Computed values

| crystal | space group | method | average electron effective mass [mₑ] |
|---|---|---|---|
| Al3AsSb2 | I-4m2 | PBEsol | 0.13 |
| Li2TaNbO6 | P4/m | RPBE | 0.47 |